Calculated properties

porous organosilicate glass (SiCOH) with two methyl groups to three Si (modelled as Si27C18O45H54), reaction Si-CH3 + NH3 → Si-NH2 + CH4 of one molecule with one Si-CH3 bond, at one 1.84 Å bond picked as typical, with the attacked Si bonded to 3 O and 1 C, and the leaving C to 3 H and 1 Si at angles of 111°, 111° and 112° to the bond, before the molecule comes by r2SCAN+rVV10 (remark: the glass is a bond-switching model) => attacked-Si Bader charge 3.17 e, leaving C Bader charge -0.77 e
amorphous SiCN:H dielectric whose H atomic fraction is 39% (represented by Si₃₆N₂₂C₂₈H₅₄), reaction Si-N + H2O → Si-OH + H-N of one molecule with one Si-N bond, at one 1.77 Å bond picked as typical, with the attacked Si bonded to 1 N and 3 C, and the leaving N to 3 Si at angles of 113° and 119° to the bond, in the product by r2SCAN+rVV10 (remark: the glass is a bond-switching model) => attacked-Si Bader charge 2.88 e, leaving N Bader charge -1.95 e, atoms-in-molecules (AIM) net charge of the molecule's oxygen -1.51 e, transferred-H Bader charge 0.42 e
amorphous-phase Al₂SiO₅, reaction Si-O + HF → Si-F + H-O of one molecule with one Si-O bond, at one 1.72 Å bond picked for a low transition state, with the attacked Si bonded to 5 O, and the leaving O to 1 Si and 2 Al at angles of 98° and 132° to the bond, before the molecule comes by r2SCAN+rVV10 (remark: a learned potential made the glass) => attacked-Si Bader charge 3.25 e, leaving O Bader charge -1.65 e
amorphous-phase Si₄O₅N₂, reaction Si-O + H2O → Si-OH + H-O of one molecule with one Si-O bond, at one 1.67 Å bond picked for a low product, with the attacked Si bonded to 3 O and 1 N, and the leaving O to 2 Si at an angle of 91° to the bond, at the transition state by r2SCAN+rVV10 (remark: a learned potential made the glass; the highest of 3 saddles) => attacked-Si Bader charge 3.21 e, leaving O Bader charge -1.55 e, atoms-in-molecules (AIM) net charge of the molecule's oxygen -1.42 e, transferred-H Bader charge 0.70 e
bridged organosilica glass (SiCOH) with 25% CH₂ and 75% O bridges (simulated as Si₃₂C₁₆O₄₈H₃₂), reaction Si-C + NH3 → Si-NH2 + H-C of one molecule with one Si-C bond, at one 1.87 Å bond picked as typical, with the attacked Si bonded to 2 O and 2 C, and the leaving C to 2 H and 2 Si at angles of 108°, 108° and 120° to the bond, in the product by r2SCAN+rVV10 (remark: the glass is a bond-switching model) => attacked-Si Bader charge 3.14 e, leaving C Bader charge -0.74 e, atoms-in-molecules (AIM) net charge of the molecule's nitrogen -1.62 e, transferred-H Bader charge 0.05 e
amorphous SiO_x (x = 1.5) in a supercell of composition Si₄₄O₆₆, reaction Si-Si + HF → Si-F + H-Si of one molecule with one Si-Si bond, at one 2.32 Å bond picked as typical, with the attacked Si bonded to 3 O and 1 Si, and the leaving Si to 2 O and 2 Si at angles of 97°, 109° and 130° to the bond, at the transition state by r2SCAN+rVV10 (remark: the glass is a bond-switching model; other bonds change too; the highest of 2 saddles; leaves out any barrier to the bond's final parting; a higher saddle may lie on the way) => attacked-Si Bader charge 2.86 e, leaving Si Bader charge 1.87 e, atoms-in-molecules (AIM) net charge of the molecule's fluorine -0.76 e, transferred-H Bader charge -0.58 e
amorphous-phase HfSiO₄, reaction Si-O + H2O → Si-OH + H-O of one molecule with one Si-O bond, at one 1.59 Å bond picked for a low transition state, with the attacked Si bonded to 4 O, and the leaving O to 1 Si and 1 Hf at an angle of 117° to the bond, with the molecule beside it, before it reacts by r2SCAN+rVV10 (remark: a learned potential made the glass; other bonds change too) => attacked-Si Bader charge 3.24 e, leaving O Bader charge -1.46 e, atoms-in-molecules (AIM) net charge of the molecule's oxygen -1.29 e, transferred-H Bader charge 0.67 e
carbon-doped oxide (SiCOH) with one CH3 per Si (amorphous Si₂₂C₂₂O₃₃H₆₆ model), reaction Si-O + HCl → Si-Cl + H-O of one molecule with one Si-O bond, at one 1.63 Å bond picked as typical, with the attacked Si bonded to 3 O and 1 C, and the leaving O to 2 Si at an angle of 133° to the bond, at the transition state by r2SCAN+rVV10 (remark: the glass is a bond-switching model) => attacked-Si Bader charge 3.05 e, leaving O Bader charge -1.53 e, atoms-in-molecules (AIM) net charge of the molecule's chlorine -0.73 e, transferred-H Bader charge 0.66 e
amorphous-phase Si₂N₂O, reaction Si-N + NH3 → Si-NH2 + H-N of one molecule with one Si-N bond, at one 1.87 Å bond picked for a low product, with the attacked Si bonded to 1 O and 3 N, and the leaving N to 3 Si at angles of 89° and 153° to the bond, before the molecule comes by r2SCAN+rVV10 (remark: a learned potential made the glass) => attacked-Si Bader charge 3.10 e, leaving N Bader charge -2.27 e
fluorosilicate glass (SiOF) with 7% F (modelled as Si36F8O68), reaction Si-F + HCl → Si-Cl + HF of one molecule with one Si-F bond, at one 1.58 Å bond picked for a low product, with the attacked Si bonded to 1 F and 3 O, and the leaving F to 1 Si, in the product by r2SCAN+rVV10 (remark: the glass is a bond-switching model) => attacked-Si Bader charge 3.21 e, atoms-in-molecules (AIM) net charge of the molecule's chlorine -0.75 e
Si₅₂N₅₆H₁₆ model of Si-rich a-SiN:H with 13% hydrogen content, reaction Si-N + H2 → Si-H + H-N of one molecule with one Si-N bond, at one 1.79 Å bond picked for a low transition state, with the attacked Si bonded to 2 N and 2 Si, and the leaving N to 3 Si at angles of 112° and 115° to the bond, at the transition state by r2SCAN+rVV10 (remark: the glass is a bond-switching model; the attacked bond doesn't fully break) => attacked-Si Bader charge 1.45 e, leaving N Bader charge -2.12 e, Bader charge on the attacking H atom of the molecule -0.45 e, transferred-H Bader charge 0.33 e
hydrogenated amorphous SiC with 42 atomic percent hydrogen (simulated as Si₄₀C₄₄H₆₀), reaction Si-Si + NH3 → Si-NH2 + H-Si of one molecule with one Si-Si bond, at one 2.39 Å bond picked for a low transition state, with the attacked Si bonded to 2 C and 2 Si, and the leaving Si to 1 H, 2 C and 1 Si at angles of 98°, 116° and 116° to the bond, before the molecule comes by r2SCAN+rVV10 (remark: the glass is a bond-switching model) => attacked-Si Bader charge 1.65 e, leaving Si Bader charge 2.00 e
amorphous SiO_x (x = 1.75) in a supercell of composition Si₄₀O₇₀, reaction Si-Si + H2O → Si-OH + H-Si of one molecule with one Si-Si bond, at one 2.32 Å bond picked for a low transition state and as typical, with the attacked Si bonded to 3 O and 1 Si, and the leaving Si to 3 O and 1 Si at angles of 103°, 111° and 119° to the bond, at the transition state by r2SCAN+rVV10 (remark: the glass is a bond-switching model; other bonds change too) => attacked-Si Bader charge 3.16 e, leaving Si Bader charge 2.69 e, atoms-in-molecules (AIM) net charge of the molecule's oxygen -1.32 e, transferred-H Bader charge -0.27 e
amorphous SiO2 with one OH group to six Si (modelled as Si36O75H6), reaction Si-O + HF → Si-F + H-O of one molecule with one Si-O bond, at one 1.62 Å bond picked as typical, with the attacked Si bonded to 4 O, and the leaving O to 2 Si at an angle of 142° to the bond, in the product by r2SCAN+rVV10 (remark: the glass is a bond-switching model) => attacked-Si Bader charge 3.26 e, leaving O Bader charge -1.48 e, atoms-in-molecules (AIM) net charge of the molecule's fluorine -0.85 e, transferred-H Bader charge 0.67 e
phosphosilicate glass (P/Si molar ratio 0.125, simulated as Si₃₂P₄O₇₄), reaction Si-O + HF → Si-F + H-O of one molecule with one Si-O bond, at one 1.63 Å bond picked for a low product, with the attacked Si bonded to 4 O, and the leaving O to 2 Si at an angle of 156° to the bond, in the product by r2SCAN+rVV10 (remark: the glass is a bond-switching model) => attacked-Si Bader charge 3.27 e, leaving O Bader charge -1.47 e, atoms-in-molecules (AIM) net charge of the molecule's fluorine -0.86 e, transferred-H Bader charge 0.66 e
amorphous-phase SiO₂, reaction Si-O + H2S → Si-SH + H-O of one molecule with one Si-O bond, at one 1.64 Å bond picked for a low transition state, with the attacked Si bonded to 4 O, and the leaving O to 2 Si at an angle of 128° to the bond, at the transition state by r2SCAN+rVV10 (remark: a learned potential made the glass) => attacked-Si Bader charge 3.15 e, leaving O Bader charge -1.54 e, atoms-in-molecules (AIM) net charge of the molecule's sulfur -0.48 e, transferred-H Bader charge 0.55 e
amorphous SiCN:H dielectric whose H atomic fraction is 21% (represented by Si₄₆N₃₂C₂₆H₂₈), reaction Si-C + H2O → Si-OH + H-C of one molecule with one Si-C bond, at one 1.91 Å bond picked for a low product, with the attacked Si bonded to 2 N and 2 C, and the leaving C to 1 H and 3 Si at angles of 84°, 114° and 122° to the bond, before the molecule comes by r2SCAN+rVV10 (remark: the glass is a bond-switching model) => attacked-Si Bader charge 2.94 e, leaving C Bader charge -2.09 e
hydrogenated amorphous silicon nitride (SiN:H) with 20% H (modelled as Si44N62H26), reaction Si-H + H2 → Si-H + H2 of one molecule with one Si-H bond, at one 1.48 Å bond picked as typical, with the attacked Si bonded to 1 H and 3 N, and the leaving H to 1 Si, with the molecule beside it, before it reacts by r2SCAN+rVV10 (remark: the glass is a bond-switching model) => attacked-Si Bader charge 2.99 e, leaving H Bader charge -0.67 e, Bader charge on the attacking H atom of the molecule 0.03 e, transferred-H Bader charge -0.05 e
amorphous Hf2Si2O5N2, reaction Si-N + NH3 → Si-NH2 + H-N of one molecule with one Si-N bond, at one 1.7 Å bond picked as typical, with the attacked Si bonded to 2 O and 2 N, and the leaving N to 3 Si at angles of 122° and 123° to the bond, with the molecule beside it, before it reacts by r2SCAN+rVV10 (remark: a learned potential made the glass; other bonds change too) => attacked-Si Bader charge 3.18 e, leaving N Bader charge -2.33 e, atoms-in-molecules (AIM) net charge of the molecule's nitrogen -1.30 e, transferred-H Bader charge 0.45 e
amorphous-phase Zn₂SiO₄, reaction Si-O + H2O → Si-OH + H-O of one molecule with one Si-O bond, at one 1.62 Å bond picked for a low transition state, with the attacked Si bonded to 4 O, and the leaving O to 1 Si and 2 Zn at angles of 95° and 142° to the bond, with the molecule beside it, before it reacts by r2SCAN+rVV10 (remark: a learned potential made the glass; other bonds change too) => attacked-Si Bader charge 3.22 e, leaving O Bader charge -1.49 e, atoms-in-molecules (AIM) net charge of the molecule's oxygen -1.30 e, transferred-H Bader charge 0.65 e
hydrogenated amorphous silicon, with 10% H (modelled as H12Si108), reaction Si-Si + NH3 → Si-NH2 + H-Si of one molecule with one Si-Si bond, at one 2.48 Å bond picked for a low transition state, with the attacked Si bonded to 1 H and 3 Si, and the leaving Si to 4 Si at angles of 101°, 118° and 126° to the bond, with the molecule beside it, before it reacts by r2SCAN+rVV10 (remark: a learned potential made the glass; other bonds change too) => attacked-Si Bader charge 0.62 e, leaving Si Bader charge -0.05 e, atoms-in-molecules (AIM) net charge of the molecule's nitrogen -1.41 e, transferred-H Bader charge 0.47 e
Si₄₀O₄₀N₁₈C₁₀H₁₄ model of amorphous SiOCN with 11 at.% hydrogen, reaction Si-N + HCl → Si-Cl + H-N of one molecule with one Si-N bond, at one 1.74 Å bond picked as typical, with the attacked Si bonded to 3 O and 1 N, and the leaving N to 1 H and 2 Si at angles of 107° and 139° to the bond, before the molecule comes by r2SCAN+rVV10 (remark: the glass is a bond-switching model) => attacked-Si Bader charge 3.22 e, leaving N Bader charge -1.96 e
Si₂₈B₂₄N₅₄C₈H₁₀ model of amorphous SiBCN with 8 at.% hydrogen, reaction Si-C + NH3 → Si-NH2 + H-C of one molecule with one Si-C bond, at one 1.77 Å bond picked for a low transition state and for a low product, with the attacked Si bonded to 2 N and 1 C, and the leaving C to 1 B and 2 Si at angles of 110° and 117° to the bond, before the molecule comes by r2SCAN+rVV10 (remark: the glass is a bond-switching model) => attacked-Si Bader charge 2.78 e, leaving C Bader charge -2.62 e
hydrogen-free silicon oxycarbide glass with 9 atomic percent carbon (simulated as Si₄₂C₁₀O₆₄), reaction Si-O + HCl → Si-Cl + H-O of one molecule with one Si-O bond, at one 1.7 Å bond picked for a low transition state, with the attacked Si bonded to 3 O and 1 C, and the leaving O to 2 Si at an angle of 125° to the bond, before the molecule comes by r2SCAN+rVV10 (remark: the glass is a bond-switching model) => attacked-Si Bader charge 3.09 e, leaving O Bader charge -1.61 e